a-HfO$_{2}$ (6.7 OH/nm²), C atom (bonded to 2 C and N) of intact adsorbed aniline, coverage 0.84 × 10¹⁴ cm⁻²; HSE06 ΔSCF on r²SCAN+rVV10 geometries (remark: not checked against measurements; one small patch, and a learned potential made the glass); core-level C 1s binding-energy shift (relative to C bonded to N and 2 C in gaseous aniline): -0.76 eV
Ru(0001), with a quarter layer of O in hcp hollows (2×2), C atom (bonded to 2 H, N and C; one of 2 alike) of intact adsorbed SiMe3(NEt2), coverage 0.99 per nm²; RPBE ΔSCF on r²SCAN+rVV10 geometries (remark: not checked against measurements); core-level C 1s binding-energy shift (relative to C bonded to 2 H, N and C in gaseous SiMe3(NEt2), after adding the adsorbate-free surface's work function): -0.69 eV
bare Rh(111), C atom (bonded to 3 H and C; C-C 1.50 Å) of intact adsorbed acetylacetone (enol), coverage 1.01 per nm²; RPBE ΔSCF on r²SCAN+rVV10 geometries (remark: not checked against measurements); core-level C 1s binding-energy shift (relative to C bonded to 3 H and C in gaseous Hacac, 1.49 Å from its heavy neighbour, after adding the adsorbate-free surface's work function): -1.65 eV
bare CoSi2(111), ending in a Si-Co-Si trilayer, C atom (bonded to 3 H and Pt; 6.3 Å above the adsorbate-free surface's top heavy atom) of intact adsorbed Pt(MeCp)Me3, coverage 0.91 per nm²; PBEsol ΔSCF on r²SCAN+rVV10 geometries (remark: not checked against measurements; a charge-transfer final state, so the main line may lie higher); core-level C 1s binding-energy shift (relative to C bonded to 3 H and Pt in gaseous Pt(MeCp)Me3, after adding the adsorbate-free surface's work function): 0.03 eV
4H-carborundum, boron–vacancy complex (B$_{\mathrm{C}}$–V$_{\mathrm{C}}$), 4H polytype, charge -1, on the C site with 4 Si at 1.89 Å, atom: C with 4 Si at 1.85 to 1.89 Å, 3.1 Å from the defect; HSE06 ΔSCF on r²SCAN geometries (remark: such values missed their lab check); core-level C 1s binding-energy shift (relative to the same site in the perfect crystal): -0.68 eV; core-level C 1s binding-energy shift (relative to the mean over C's sites in the perfect crystal): -0.71 eV
α-cristobalite SiO$_{2}$(101) surface with 4.9 single silanol groups per nm², C atom (in C2H6AlO; bonded to 2 H, C and Al) of the adsorbed product of the step O-AlEt2* + H2O → O-AlEt(OH)* + C2H6 (earlier: AlEt3 monomer binds at O-H and loses Et as C2H6), coverage 0.61 × 10¹⁴ cm⁻²; PBEsol ΔSCF on r²SCAN+rVV10 geometries (remark: not checked against measurements; the product may have lower forms); core-level C 1s binding-energy shift (relative to C bonded to 2 H, C and Al in gaseous AlEt3): -0.29 eV
β-Si3N4(0001) with 6.0 NH2 and 6.0 NH per nm², C atom (in C4H10Al; bonded to 3 H and C; one of 2 alike) of the adsorbed product of the step N-H* + AlEt3 → N-AlEt2* + C2H6, coverage 0.67 per nm²; HSE06 ΔSCF on r²SCAN+rVV10 geometries (remark: not checked against measurements; the product may have lower forms); core-level C 1s binding-energy shift (relative to C bonded to 3 H and C in gaseous AlEt3): -1.76 eV
clean Ir(111), C atom (in CO; bonded to O, and to Ir of the surface) of reacted COS (split into CO (on Ir) and S (on Ir)), coverage 0.98 × 10¹⁴ cm⁻²; RPBE ΔSCF on r²SCAN+rVV10 geometries (remark: not checked against measurements; other products may be lower); core-level C 1s binding-energy shift (relative to C bonded to O and S in gaseous COS, after adding the adsorbate-free surface's work function): -3.73 eV